AgBr (P4/nmm) by HSE06+D3 → calculated electronic band gap 2.31 eV [observed: AgBr (Fm-3m): band gap = 2.7 eV (indirect)]
Ga1 I1 Te1 (Pmn21) by r2SCAN+rVV10 → effective hole mass m_h* along the direction of largest mass 36.56 m₀, VB1–VB2 splitting at the VBM 0.20 eV, minimum CB to CB+1 separation ΔE_min around the CBM 0.00 eV, closest approach in energy of the top valence band to the next lower band around the VBM 0.14 eV, average in-plane electron effective mass 0.29 m₀